At the DFT (r2SCAN) level, an excess helium atom in a-Ta36Si14N50 (mean over cells, most stable site half filled in equilibrium with ideal He gas) (remark: not checked against measurements; a cell of the glass isn't fully settled; the glass itself settled at a site, which makes this unsure; a most stable site has a host atom moved to another place, and a lower one may have been missed; a learned potential made the glass) shows a decimal logarithm of the gas-phase pressure in bar at 25 °C of 18.1, a decimal logarithm of the gas-phase pressure in bar at 100 °C of 15.7 and a decimal logarithm of the gas-phase pressure in bar at 400 °C of 11.3.

According to PBEsol on rescaled r2SCAN geometries, an excess argon atom in a-TiN (mean over cells, most stable site half filled in equilibrium with ideal Ar gas) (remark: not checked against measurements; the glass itself settled at a site, which makes this unsure; a most stable site has a host atom moved to another place, and a lower one may have been missed; a site's energy may be too low, if the glass itself settled; a learned potential made the glass) has a decimal logarithm of the gas-phase pressure in bar at 25 °C of 44.9, a decimal logarithm of the gas-phase pressure in bar at 100 °C of 37.2 and a decimal logarithm of the gas-phase pressure in bar at 400 °C of 23.6.

According to DFT (r2SCAN), an extra Cl atom in amorphous TaC (mean over cells, most stable site half filled in equilibrium with ideal Cl2 gas) (remark: not checked against measurements; the glass itself settled at a site, which makes this unsure; a cell of the glass isn't fully settled; a most stable site has a host atom moved to another place, and a lower one may have been missed; a site's energy may be too low, if the glass itself settled; a learned potential made the glass) has a decimal logarithm of the gas-phase pressure in bar at 25 °C of -10.8, a decimal logarithm of the gas-phase pressure in bar at 100 °C of -6.8 and a decimal logarithm of the gas-phase pressure in bar at 400 °C of 0.2.

According to DFT (r2SCAN), an excess oxygen atom in a-Ru50Ti50 (averaged over cells, most stable site half occupied in equilibrium with ideal triplet O2 gas) (remark: not checked against measurements; a learned potential made the glass) has a decimal logarithm of the gas-phase pressure in bar at 25 °C of -140.1, a decimal logarithm of the gas-phase pressure in bar at 100 °C of -110.1 and a decimal logarithm of the gas-phase pressure in bar at 400 °C of -56.9.

According to RPBE on rescaled r2SCAN geometries, an extra O atom in amorphous TiN (mean over cells, most stable site half filled in equilibrium with ideal triplet O2 gas) (remark: not checked against measurements; the glass itself settled at a site, which makes this unsure; a most stable site has a host atom moved to another place, and a lower one may have been missed; a learned potential made the glass) has a decimal logarithm of the gas-phase pressure in bar at 25 °C of -138.6, a decimal logarithm of the gas-phase pressure in bar at 100 °C of -108.9 and a decimal logarithm of the gas-phase pressure in bar at 400 °C of -56.3.

According to RPBE on rescaled r2SCAN geometries, an extra S atom in amorphous W2N (mean over cells, most stable site half filled in equilibrium with ideal triplet S2 gas) (remark: not checked against measurements; a site's energy may be too low, if the glass itself settled; a cell of the glass isn't fully settled; a most stable site has a host atom moved to another place, and a lower one may have been missed; the glass itself settled at a site, which makes this unsure; a learned potential made the glass) has a decimal logarithm of the gas-phase pressure in bar at 25 °C of -32.1, a decimal logarithm of the gas-phase pressure in bar at 100 °C of -23.6 and a decimal logarithm of the gas-phase pressure in bar at 400 °C of -8.5.